Computed values

trigonal TlBiCl6 (P312)
functional: SevenNet-0+D3(BJ) (machine-learned potential)
remark: without LO-TO splitting
highest Γ-point phonon frequency: 244 1/cm

BaSeCl (Immm)
functional: GGA-PBEsol
remark: without LO-TO splitting
highest Γ-point phonon frequency: 261 1/cm

orthorhombic CuAl5 (Pmmm), lattice fixed to that of AgAl5
functional: r2SCAN+SOC
density of states within about 0.2 eV of the Fermi energy: 0.337 states/eV per atom

cubic ordered NaBr0.25Cl0.75 (Pm-3m)
functional: SOGGA
volume per atom: 22.8 A^3/atom

TaNb5N6 (P-62m)
functional: r²SCAN
heat of formation: -1.30 eV atom⁻¹

cubic ZnNiH3 (Pm-3m)
functional: r2SCAN+rVV10
calculated energy gap: 0.00 eV

Al2CO (R-3m)
functional: MACE-MPA-0 (machine-learned potential)
volume per atom: 10.3 A^3/atom

tetragonal ordered Ga0.2Al0.8P (I-4m2)
functional: r²SCAN
m_h* (harmonic average over directions): 0.339 m₀

orthorhombic ordered Cd0.25Mg0.75S (Pmm2)
functional: HSE
calculated energy gap: 3.64 eV

tetragonal W2S (P4/nmm), lattice fixed to that of Nb2S
functional: rVV10
calculated energy gap: 0.00 eV

monoclinic YScO4 (Cm)
functional: HSE
remark: without LO-TO splitting
highest Γ-point phonon frequency: 1008 1/cm

tetragonal ScAu2Zn (P4/mmm)
functional: GGA-PBEsol
c13: 121.4 GPa
c33: 148.8 GPa
c44: 49.93 GPa
isotropically averaged Drude plasma energy: 6.046 eV
ħω_p,ab: 6.144 eV
Drude plasma frequency for light polarized along c: 5.846 eV

cubic CaZrH6 (Fm-3m)
functional: r²SCAN
remark: without LO-TO splitting
highest Γ-point phonon frequency: 1828 1/cm

rhombohedral HgGa4P4S (R3m)
functional: PET-OMAD-S (machine-learned potential)
Hill shear modulus: 39.46 GPa
Young's modulus (Voigt–Reuss–Hill average): 100.7 GPa
c11: 130.8 GPa
c12: 45.59 GPa
c13: 41.47 GPa
c33: 157.0 GPa

triclinic CsRb2K3TeS2Se3 (P1)
functional: GGA-PBEsol
polycrystalline P-wave velocity: 2.783 km/s
aggregate shear-wave velocity V_S: 1.465 km/s
θ_D from elastic constants: 147.0 K

TaCr2Mn (F-43m)
functional: DFT-LDA
density of states within about 0.2 eV of the Fermi energy: 0.682 states/eV per atom
mean Fermi velocity ⟨v_F⟩: 2.423 10⁵ m/s

PtCoO2 (R-3m), -1.5% biaxial strain in the (10-10) plane
functional: r²SCAN
remark: without LO-TO splitting
highest Γ-point phonon frequency: 771 1/cm
experiment: unstrained PtCoO2 (delafossite, R-3m): highest zone-centre phonon = 728 cm⁻¹ (A1g, highest of Raman-active modes only, Raman scattering)

cubic NiAlP (F-43m)
functional: r²SCAN
heat of formation: -0.56 eV atom⁻¹

tetragonal ZrNbCO (P4/mmm), lattice fixed to that of ZrNbCN
functional: GGA-PBEsol
bulk resistivity × MFP, basal plane: 6.044 10⁻¹⁶ Ω m²
ρλ along the c-axis: 13.08 10⁻¹⁶ Ω m²

cubic Hf2RuCu (Fm-3m), +1.6% axial strain along [110] at fixed cross-section
functional: r2SCAN+SOC
density of states within about 0.2 eV of the Fermi energy: 0.668 states/eV per atom
mean Fermi velocity ⟨v_F⟩: 3.583 10⁵ m/s
elastic strain energy: 3.383 meV/atom
σ_uniaxial (tensile > 0): 3.885 GPa

orthorhombic MgCu2SiSe4 (Pmn2_1), -2.4% strain applied along the [010] axis
functional: HSE
calculated energy gap: 2.15 eV

monoclinic Sr2ZrTiO6 (C2/m), biaxial ε_∥ = -0.8%, (001) plane
functional: r2SCAN+D3(BJ)-ATM
ε(0): 59.4

rhombohedral Na2HfI6 (R-3)
functional: TASK
m_h* (harmonic average over directions): 0.776 m₀

2H-WS2, applied [11-20]–[0001] shear of +3.38%
functional: GFN1-xTB (tight binding)
remark: doubtful: it relaxed to a cell whose proportions differ from the given one's by over 8%
lowest optical phonon frequency at Γ (imaginary shown as negative): 21.17 1/cm